[rev-vdW-DF2 on r2SCAN+rVV10 geometries] non-crystalline SiO₂, reaction Si-O + HBr → Si-Br + H-O of one molecule with one Si-O bond, for one representative 1.62 Å Si–O bond, attacked Si coordinated by 4 O, leaving O by 2 Si, Si–O–Si angle 128° (remark: barely checked against measurements; a learned potential made the glass; probably about 0.2 eV too low, to judge by coupled cluster on molecules): reaction barrier measured from the free molecule and the empty glass = 1.58 eV, activation energy relative to the molecule's lowest-energy state next to the bond = 0.85 eV